When Rh substituting for Ir in IrPt (P4/nmm) (1 in 16) is calculated with DFT (PBEsol), the substitution energy E_sub is -0.14 eV.
We ran DFT (PBEsol) on Pd incorporated on the Ir sublattice in A15 IrMo3 (substitution level 1/8) and found that its substitution energy E_sub is 0.68 eV.
We ran HSE06 hybrid DFT on Ge incorporated on the Sb sublattice (site 1 of 3) in AlGa3In2Sb6 (No. 115) (substitution level 1/12) (remark: doubtful: it includes the strain energy of another functional's geometry) and found that its substitution energy E_sub is 1.11 eV.
When W incorporated on the Fe sublattice (site 5 of 7) in NiPt2Co2Fe11 (No. 25) (substitution level 1/22) is calculated with r2SCAN meta-GGA, the substitution energy E_sub is 1.36 eV.
When Ti incorporated on the Sc sublattice (site 2 of 3) in Au4PtSc5 (No. 123) (substitution level 1/20) is calculated with DFT (PBEsol), the substitution energy E_sub is 1.05 eV.
We ran DFT (PBEsol) on Sb substituting for As (site 1 of 3) in Al6PAs5 (C222) (1 in 10) and found that its substitution energy E_sub is 0.87 eV.
We ran SevenNet-0 (machine-learned potential) on Pd substituting for Rh in LiScRhSb (F-43m) (1 in 8) and found that its substitution energy E_sub is 0.03 eV.
We ran rev-vdW-DF2 on Bi incorporated on the Sn sublattice in zeta′-SnAu5 (substitution level 1/4) (remark: doubtful: it includes the strain energy of another functional's geometry) and found that its substitution energy E_sub is 0.50 eV.
We ran r2SCAN meta-GGA on substitutional As in a sheet of P (substitution level 1/48) and found that its substitution energy E_sub is 0.14 eV.
We ran PET-OMAD-S (machine-learned potential) on Al incorporated on the Ti sublattice in PtTi3 (No. 223) (substitution level 1/24) and found that its substitution energy E_sub is -0.11 eV.
We ran r2SCAN meta-GGA on Bi incorporated on the Si sublattice in CuBa2Si2O7 (No. 113) (substitution level 1/8) and found that its substitution energy E_sub is 8.03 eV.
We ran r2SCAN meta-GGA on N substituting for O (site 3 of 4) in Mg3Zn4O7 (C2) (1 in 14) and found that its substitution energy E_sub is 5.33 eV.
When Ge incorporated on the Si sublattice (site 2 of 3) in SiC (No. 5) (substitution level 1/15) is calculated with r2SCAN meta-GGA (remark: doubtful: the cells may differ in a second way, such as a distortion that only some of them made, so their differences needn't come from the stated change), the substitution energy E_sub is 0.91 eV.
When Pt incorporated on the Au sublattice (site 1 of 3) in Au4Ba3 (No. 148) (substitution level 1/16) is calculated with vdW-DF3-opt1 (remark: doubtful: it includes the strain energy of another functional's geometry), the substitution energy E_sub is -0.15 eV.
We ran PET-OMAD-S (machine-learned potential) on Re incorporated on the Pd sublattice in CdI2-type PdTe2 (substitution level 1/9) and found that its substitution energy E_sub is 2.23 eV.
When Ti incorporated on the Si sublattice in thortveitite (Sc2Si2O7) (substitution level 1/8) is calculated with optB86b-vdW (remark: doubtful: it includes the strain energy of another functional's geometry), the substitution energy E_sub is -0.44 eV.
We ran HSE06 hybrid DFT on Pb incorporated on the Ga sublattice (site 3 of 6) in AlGa6P3As4 (No. 8) (substitution level 1/18) (remark: doubtful: it includes the strain energy of another functional's geometry) and found that its substitution energy E_sub is 2.38 eV.
When Br incorporated on the B sublattice (6-fold site) in Ru2B3 (No. 194) (substitution level 1/24) is calculated with PET-MAD-S 1.6 (machine-learned potential), the substitution energy E_sub is 6.35 eV.
We ran r2SCAN meta-GGA on Re incorporated on the Fe sublattice (site 1 of 2) in Fe3O4 (No. 38) (substitution level 1/18) (remark: doubtful: the cells may differ in a second way, such as a distortion that only some of them made, so their differences needn't come from the stated change) and found that its substitution energy E_sub is 2.18 eV.
We ran PET-OMat-S (machine-learned potential) on Fe incorporated on the Mn sublattice in SnMnCs2Te4 (No. 2) (substitution level 1/4) and found that its substitution energy E_sub is 0.89 eV.
When Fe incorporated on the Ru sublattice in RuLa2Ca2 (No. 10) (substitution level 1/6) is calculated with HSE06 hybrid DFT (remark: doubtful: it includes the strain energy of another functional's geometry), the substitution energy E_sub is 2.46 eV.
When Si incorporated on the As sublattice (site 1 of 4) in Al4GaNAs4 (No. 8) (substitution level 1/20) is calculated with PET-MAD-S 1.6 (machine-learned potential), the substitution energy E_sub is 1.91 eV.
We ran r2SCAN+SOC on F incorporated on the B sublattice in Rh9La3B2Sb (No. 164) (substitution level 1/4) (remark: doubtful: it includes the strain energy of another functional's geometry) and found that its substitution energy E_sub is 0.43 eV.
When O incorporated on the F sublattice (2-fold site) in Ag5CaF8 (No. 82) (substitution level 1/16) is calculated with DFT-LDA (remark: doubtful: it includes the strain energy of another functional's geometry), the substitution energy E_sub is 1.54 eV.